First-principles data

Formula & Symmetry & System & Functional & Remark & Result \\
\hline
HfO$_{2}$ (amorphous, 6.7 surface OH per nm²) & - & O atom (in C4H10O3P; bonded to P, and to Hf of the surface) of reacted BuPO3H2 (split into C4H10O3P (on Hf) and H (on O)), adsorbate coverage of 0.42 per nm² & PBEsol ΔSCF on r2SCAN+rVV10 geometries & its lab check passed, but had no case like this; one small patch, and a learned potential made the glass; other products may be lower & O 1s binding energy (referenced to the vacuum level of the adsorbate-free surface, calibrated to one measured line) 535.80 eV; ΔBE(O 1s) vs. the substrate peak 1.29 eV \\
Ge & Fd-3m & cleavage fracture on a (111) plane decorated with P_Ge substitutional defects, 1.79 P atoms/nm² (1 per 4 primitive surface cells), charge-neutral supercell, cleaved between atomic layers 2.46 Å apart & r2SCAN & on a k-mesh that may miss the band edges & computed E$_{g}$ with the two halves rigidly pulled apart by 2.2 Å 0.00 eV \\